{"formula": "PF* → F* + P* on Co(0001)", "xc": "harmonic transition-state theory on RPBE//rev-vdW-DF2", "log10 k_fwd (s⁻¹) at 200 °C": 4.6, "log10 k_fwd (s⁻¹) at 300 °C": 6.1, "log10 k_fwd (s⁻¹) at 400 °C": 7.2, "log10 k_b (s⁻¹ per site, unit coverages) at 300 °C": 6.1}
{"formula": "RuAl (ruthenium monoaluminide)", "sg": "Pm3̄m, cubic", "case": "self-supporting film (orientation (110), thickness 2.32 nm), number of atomic layers: 11, T: 300 K, transport axis: [001]", "xc": "PBEsol + non-self-consistent spin-orbit coupling on rescaled r2SCAN geometries", "remark": "not checked against measurements; functionals differ widely on its moments", "Sharvin conductance per unit width with E_F shifted by -0.2 eV [G₀/nm]": 34.5, "Sharvin conductance per unit width with E_F shifted by -0.1 eV [G₀/nm]": 35.0, "Sharvin conductance per unit width with E_F shifted by +0.1 eV [G₀/nm]": 33.0, "Sharvin conductance per unit width with E_F shifted by +0.2 eV [G₀/nm]": 30.6}
{"formula": "amorphous SiCN:H with a hydrogen content of 21 at.% (simulation cell Si₄₆N₃₂C₂₆H₂₈)", "case": "reaction Si-H + HF → Si-F + H2 of one molecule with one Si-H bond, at one 1.49 Å bond picked as typical, with the attacked Si bonded to H at 1.49, N at 1.80, C at 1.88 and C at 1.96 Å, and the leaving H to 1 Si", "xc": "r2SCAN on r2SCAN+rVV10 geometries", "remark": "barely checked against measurements; the glass is a bond-switching model; this glass's gap and easiest reactions may be those of defects; probably about 0.2 eV too low, to judge by coupled cluster on molecules", "transition-state energy relative to the gas-phase molecule and pristine glass [eV]": 1.25, "E_TS − E(lowest state of the molecule beside the bond) [eV]": 1.65}
{"formula": "a-InGaZnO₄ at a low density of 4.75 g/cm³", "case": "O atom (neighbours Ga at 1.82 Å (which has 4 O), In at 2.09 Å (4 O), In at 2.13 Å (3 O); 3.35 Å from the defect) at an O vacancy holding one H (charge -1; as H on metal; the missing O was bonded to 1 In, 1 Ga and 1 Zn; nearest metals In at 2.0 Å, Zn at 2.0 Å, Ga at 2.0 Å, Ga at 3.0 Å and Zn at 3.7 Å)", "xc": "HSE06 on r2SCAN geometries", "remark": "such values missed their lab check; a learned potential made the glass; it may ionize in a larger cell; metals trap two of the electrons, and in HSE06 such forms are almost never as stable as charge +1", "NQCC C_Q for ¹⁷O [MHz]": 4.35, "quadrupolar asymmetry": 0.36}
{"formula": "amorphous In-Ga-Zn oxide (In:Ga:Zn = 1:1:4)", "case": "O atom (bonded to 2 Ga and 2 Zn; 2.52 Å from the defect) at an O vacancy holding two H (charge 0; as two H on metals; the missing O was bonded to 2 Ga and 1 Zn; nearest metals Zn at 1.9 Å, Ga at 1.9 Å, Ga at 2.1 Å, Ga at 3.0 Å and Ga at 3.1 Å)", "xc": "DFT (r2SCAN)", "remark": "not checked against measurements; a learned potential made the glass; includes a lasting rearrangement of the glass; with the core hole its sign may differ", "initial-state O 1s core-level shift (CLS) from the mean O binding energy in the defect-free film [eV]": 0.23, "O 1s binding energy shift in the initial-state approximation, relative to the same atom without the defect [eV]": -0.22}
{"formula": "(1̄11) facet of monoclinic HfO₂ hydroxylated to 2.3 terminal and 2.3 bridging OH sites per nm²", "case": "band of the skeletal bend at Si bonded to two C, N and O (mixed with the Hf-O stretch of O bonded to Hf and Si; the higher in wavenumber of 2 such; one mode per cell) at the reacting site after the step O-H* + SiMe2(NMe2)2 → O-SiMe2(NMe2)* + HNMe2, 1.3 nm² surface cell", "xc": "r2SCAN+rVV10", "remark": "not checked against measurements; the product may have lower forms; less sure, as it couples to atoms that were held", "infrared intensity I_⊥ (per cell, field perpendicular to the surface plane) [km/mol]": 30}
{"formula": "gaseous Ag(hfac)(py)", "case": "hfac: hexafluoroacetylacetonato, py: pyridine", "xc": "PBE0-D3(BJ)", "electric dipole moment [D]": 10.02, "HOMO energy level [eV]": -6.73, "calculated HOMO–LUMO gap [eV]": 4.55, "ZPVE [kJ mol⁻¹]": 413.4, "entropy at 298 K and standard pressure [J/(mol K)]": 611, "harmonic frequency of the mode with the highest IR intensity [cm^-1]": 1726}
{"formula": "NiAl (nickel monoaluminide)", "sg": "Pm3̄m, cubic", "case": "self-supporting film (orientation (110), thickness 0.2 nm), 1 monolayer", "xc": "DFT (r2SCAN)", "N(E_F) [states/(eV atom)]": 0.493}
{"formula": "amorphous In-Ga-Zn-O (In:Ga:Zn = 5:1:3)", "case": "O atom (bonded to 3 In; 3.18 Å from the defect) at an O vacancy holding two H (charge +2; as one H on metal and a hydroxyl; the missing O was bonded to 3 In and 1 Zn; nearest metals In at 2.0 Å, In at 2.5 Å, In at 2.6 Å, Zn at 2.6 Å and In at 3.6 Å)", "xc": "DFT (r2SCAN)", "remark": "such values missed their lab check; a learned potential made the glass", "NQCC C_Q for ¹⁷O [MHz]": 6.18, "quadrupolar asymmetry": 0.40}
{"formula": "hydrolytic cleavage of the B–F bond of [B(OH)₂F–F]⁻ by aqueous acid (H₃O⁺)", "case": "3 additional explicit water molecules, 1 M etchant, dissociative pathway", "xc": "r2SCAN-D4/SMD//B3LYP-D4", "remark": "this method missed its lab check", "Gibbs free energy of association of the separated reactants into the reactant complex at 25 °C [kJ mol⁻¹]": -9.3, "Gibbs energy of the first transition state relative to the separated reactants (B-F breaks and H transfer, 25 °C) [kJ/mol]": 35.2, "ΔG(intermediate) vs. separated reactants (bond broken, site left vacant, 25 °C) [kJ mol⁻¹]": 15.5, "Gibbs free energy change ΔG on going from the separated reactants to the second TS (B–O bond formation) at 25 °C [kJ mol⁻¹]": 39.1, "ΔG of the product complex vs. separated reactants (25 °C) [kJ mol⁻¹]": 13.6}
{"formula": "bcc Mo Σ3(110) twist GB with Sn solute", "case": "solute in place of Mo, solute density per area 4.75 nm⁻²", "xc": "LAK + Landauer transport", "remark": "the same calculation in r2SCAN missed its lab check on pure metals' clean boundaries; may not be converged", "ΔRA relative to the clean boundary [fΩ m²]": 0.73, "area-specific resistance [fΩ m²]": 1.52, "average electron reflection coefficient [%]": 62.8, "area-normalised Landauer conductance, G/A [×10¹⁵ S/m²]": 0.4129}
{"formula": "a-HfO₂ on a-Al₂O₃", "case": "O atom (bonded to 1 H at 1.00 Å and 3 Hf at 2.14 to 2.34 Å; bonded to the added H; 4.2 Å into the amorphous HfO2 from the interface) at interstitial H (charge +1; 4.7 Å into the amorphous HfO2 from the interface) in a stack", "xc": "PBEsol ΔSCF on HSE06 geometries", "remark": "atoms' shifts narrowly missed their lab check; one small model of the interface", "O 1s chemical shift from the average binding energy in the bulk-like region of the amorphous HfO₂ in the absence of the defect [eV]": 1.34, "O 1s core-level shift in the initial-state approximation, relative to the average for atoms inside the amorphous HfO₂ in the absence of the defect [eV]": 0.80, "final-state contribution to the O 1s core-level shift relative to the mean line inside defect-free amorphous HfO₂ [eV]": 0.54}